RPBE run on pyrochlore sodium metaantimonate, neutral vacant Na site (VNa), 40-atom supercell finished: total spin magnetic moment of the cell = 1 μ_B, maximum spin magnetic moment on a single atom = 0.085 μ_B
r2SCANh run on Al4As3P (P-43m, cubic), Sn-on-Al substitution (SnAl), 1 out of 16 (remark: doubtful) finished: total spin magnetic moment of the cell = 0.000 μ_B, maximum spin magnetic moment on a single atom = 0.000 μ_B
PW91 run on BST 50/50 (BaSrTi2O6) (Amm2, orthorhombic), N-on-O substitution (NO) (site 4 of 4), dopant: N, 16.7% finished: total spin magnetic moment of the cell = 1 μ_B, maximum spin magnetic moment on a single atom = 0.822 μ_B
PBEsol run on Si3Ge2Sn (P3m1), neutral Ge vacancy (site 1 of 2), 24-atom cell (remark: doubtful) finished: total spin magnetic moment of the cell = 0.445 μ_B, maximum spin magnetic moment on a single atom = 0.073 μ_B
PBEsol run on Cd8Se7Te (P1), neutral Cd vacancy (site 7 of 8), 32-atom cell (remark: doubtful) finished: total spin magnetic moment of the cell = 0.489 μ_B, maximum spin magnetic moment on a single atom = 0.099 μ_B
revPBE run on NbTaLi2O6 (R3, rhombohedral), neutral interstitial Li (Li_{i}), 40-atom supercell (remark: doubtful) finished: total spin magnetic moment of the cell = 0.048 μ_B, maximum spin magnetic moment on a single atom = 0.012 μ_B
PBE run on ZnCdCs6Br10 (I-42m, tetragonal), neutral interstitial Cs (Cs_{i}), 36-atom supercell finished: total spin magnetic moment of the cell = 0.989 μ_B, maximum spin magnetic moment on a single atom = 0.250 μ_B
HSE06 run on Al5GaAs6 (Cm, monoclinic), Ge-on-As substitution (GeAs) (site 2 of 6), 1 out of 18 (remark: doubtful) finished: total spin magnetic moment of the cell = 1 μ_B
PBE run on K5Te3 (I4/m, tetragonal), neutral vacant K site (VK) (15-fold site), 32-atom supercell finished: total spin magnetic moment of the cell = 0.999 μ_B, maximum spin magnetic moment on a single atom = 0.111 μ_B
r2SCAN run on Sr3SeTe2 (P-6m2), neutral Sr vacancy (next to 3 Se and 3 Te), 24-atom cell (remark: doubtful: the moment doesn't fit the electron count, so bands are partly filled on this k-mesh) finished: total spin magnetic moment of the cell = 1.442 μ_B, maximum spin magnetic moment on a single atom = 0.190 μ_B
PBE run on ZrTiO4 (C2/m), Sb substituting for Ti, 1 in 6 (remark: doubtful: the moment doesn't fit the electron count, so bands are partly filled on this k-mesh) finished: total spin magnetic moment of the cell = 0.740 μ_B, maximum spin magnetic moment on a single atom = 0.118 μ_B
LAK run on PtHfS2Se2 (Pm, monoclinic), Br-on-Se substitution (BrSe) (next to 2 Hf and 1 Pt), 1 out of 8 (remark: doubtful) finished: total spin magnetic moment of the cell = 0.334 μ_B, maximum spin magnetic moment on a single atom = 0.151 μ_B
rVV10 run on Ti3WTe8 (P-6m2, hexagonal), As-on-Te substitution (AsTe) (site 3 of 4), 1 out of 32 (remark: doubtful: the moment doesn't fit the electron count, so bands are partly filled on this k-mesh) finished: total spin magnetic moment of the cell = 0.872 μ_B, maximum spin magnetic moment on a single atom = 0.188 μ_B
r2SCAN run on monoclinic caesium dihydrogen phosphate (P2_1/m, monoclinic), neutral vacant Cs site (VCs), 32-atom supercell finished: total spin magnetic moment of the cell = 1 μ_B
PBE run on B3 aluminium arsenide, neutral vacant Al site (VAl), 32-atom supercell (remark: doubtful: the moment doesn't fit the electron count, so bands are partly filled on this k-mesh) finished: total spin magnetic moment of the cell = 1.689 μ_B, maximum spin magnetic moment on a single atom = 0.119 μ_B
PBEsol run on SnSiO4 (P-42_1m, tetragonal), neutral vacant Si site (VSi), 24-atom supercell finished: total spin magnetic moment of the cell = 4 μ_B, maximum spin magnetic moment on a single atom = 0.511 μ_B
LDA run on CaSrO2 (R-3m, rhombohedral), N-on-O substitution (NO), 1 out of 14 finished: total spin magnetic moment of the cell = 0.998 μ_B, maximum spin magnetic moment on a single atom = 0.500 μ_B
AM05 run on Hf3Si3N8 (R-3m), C substituting for N (next to 1 Hf and 3 Si), 1 in 16 (remark: doubtful: the moment doesn't fit the electron count, so bands are partly filled on this k-mesh) finished: total spin magnetic moment of the cell = 0.588 μ_B, maximum spin magnetic moment on a single atom = 0.164 μ_B
PBE run on hafnium zirconate (HfZrO4) (P2_1/m, monoclinic), neutral vacant Hf site (VHf), 24-atom supercell (remark: doubtful: the run may have ended in a false, metastable or unconverged electronic or spin state) finished: total spin magnetic moment of the cell = 2.036 μ_B, maximum spin magnetic moment on a single atom = 0.511 μ_B
PBE+D3(BJ) run on B1 barium monotelluride, neutral C interstitial (C_{i}), 32-atom supercell finished: total spin magnetic moment of the cell = 2 μ_B, maximum spin magnetic moment on a single atom = 0.657 μ_B
PBE+D2 run on GeSi5N8 (R-3m, rhombohedral), C-on-N substitution (CN) (next to 4 Si), dopant: C, 12.5% (remark: doubtful: the moment doesn't fit the electron count, so bands are partly filled on this k-mesh) finished: total spin magnetic moment of the cell = 0.817 μ_B, maximum spin magnetic moment on a single atom = 0.385 μ_B
PBE+D3(BJ) run on MoW3S8 (P-6m2, hexagonal), In-on-W substitution (InW) (site 2 of 2), 1 out of 12 (remark: doubtful) finished: total spin magnetic moment of the cell = 0.150 μ_B, maximum spin magnetic moment on a single atom = 0.018 μ_B
PBEsol run on SnHf3O8 (Immm, orthorhombic), neutral vacant Hf site (VHf) (site 2 of 2), 24-atom supercell (remark: doubtful: the cell isn't fully relaxed) finished: total spin magnetic moment of the cell = 1.956 μ_B, maximum spin magnetic moment on a single atom = 0.534 μ_B
PBE run on NbTaK2O6 (P4/mmm, tetragonal), neutral H interstitial (H_{i}), 30-atom supercell (remark: doubtful: the moment doesn't fit the electron count, so bands are partly filled on this k-mesh) finished: total spin magnetic moment of the cell = 0.603 μ_B, maximum spin magnetic moment on a single atom = 0.227 μ_B